amorphous Ga-Zn-O with Ga:Zn = 1:1, O atom (of a hydroxyl; neighbours Ga at 1.86 Å (which has 4 O), Zn at 1.97 Å (4 O); H at 0.986 Å; 0.99 Å from the defect) at interstitial H (charge +1; as a hydroxyl; nearest metals Ga at 2.4 Å, Zn at 2.4 Å, Ga at 2.7 Å, Ga at 2.7 Å and Zn at 2.9 Å)
functional: r2SCAN ΔSCF
remark: a learned potential made the glass; includes a lasting rearrangement of the glass; without the cell's charged background, about 0.2 eV higher per unit of positive charge
core-level O 1s binding-energy shift (relative to its element's mean in the defect-free film): 1.33 eV

TiC (titanium carbide) in Fm-3m, #225, Fe diffusion via vacancies, replacing titanium, with a titanium-site vacancy as its partner
functional: r2SCAN
remark: not checked against measurements; an upper bound; a lower path may be missing; activation energies built on it missed their lab check
migration barrier (in all three dimensions): 6.26 eV
top of the highest hop in which the guest moves (above the lowest guest-vacancy pair): 5.76 eV

V_O–H pair near the amorphous HfO2/1L WS2 heterointerface, 1.1 Å deep in a-HfO2, measured from interface 1
functional: HISS
remark: one site in one model; the passivant doesn't stay bonded at the defect; includes a wider rearrangement of the stack; the same calculation in HSE06 missed its lab check
transition level above valence band of monolayer WS2 (+3/+1): 2.06 eV

single HF molecule on free-standing 1H-MoS2 monolayer with a nearest top-bottom pair of S vacancies, bond-broken, chemisorbed state
functional: HSE06-D3(BJ) on r2SCAN+rVV10 geometries
remark: one such state, which may not be the lowest
net spin moment: 2 μB
size of the largest atomic moment that opposes the main one (in its PAW sphere): 0.11 μB
size of the largest atomic moment (in its PAW sphere): 0.66 μB
theoretical gap between the filled and empty levels at Γ (in a periodic sheet of 79 atoms): 1.53 eV

amorphous indium gallium zinc oxide with an atomic ratio of In:Ga:Zn = 3:1:1, O atom (bonded to 2 In and 1 Ga at 1.89 to 2.20 Å), pristine structure from quench run 6
functional: HSE06 on r2SCAN geometries
remark: such values missed their lab check; a learned potential made the glass
quadrupole coupling C_Q of ¹⁷O: 6.60 MHz

the reaction H2* + Cl* → HCl* + H* on Ni-terminated δ-Ni2Si(100) (axes b < a < c) precovered with 5.7 Cl per nm², 1.05 nm² cell
functional: harmonic transition-state theory on optB88-vdW//rev-vdW-DF2
remark: the same calculation in rev-vdW-DF2 missed its lab check on clean surfaces' barriers
log10 of the forward rate constant in s⁻¹ (200 °C, per site at unit coverages): 2.2
log10 of the forward rate constant in s⁻¹ (300 °C, per site at unit coverages): 4.0
log10 of the forward rate constant in s⁻¹ (400 °C, per site at unit coverages): 5.3

inward migration of phosphorus at the Al/Sc-terminated (111) surface of Al3Sc, 1.1 P nm⁻², initial state: lowest-energy site ≤ 2.15 Å deep, final state: lowest-energy site 2.15–4.3 Å deep
functional: r2SCAN+rVV10 on rescaled rev-vdW-DF2 geometries
remark: not checked against measurements; a host atom moved far off its site; metastable, as a structure with a displaced host atom lies over 1 eV lower; the saddle leads to a state with a displaced host atom; not the effective barrier, as the route passes a lower minimum that would trap the atom
energy of the saddle point relative to the starting site (without zero-point energy): 1.28 eV

bond cleavage in (CH3)3CNH2* yielding CH3C(CH2)(CH3)NH2* and H* on the (110) facet of Mo after preadsorption of 2.3 C5H4Et per nm², slab cell with a surface area of 1.75 nm²
functional: harmonic transition-state theory on rev-vdW-DF2
remark: this method missed its lab check on clean surfaces' barriers; may be too fast, as any rise to the separated fragments isn't counted
log10 of the forward rate constant in s⁻¹ (200 °C): 5.7
log10 of the forward rate constant in s⁻¹ (300 °C): 6.8
log10 of the forward rate constant in s⁻¹ (400 °C): 7.7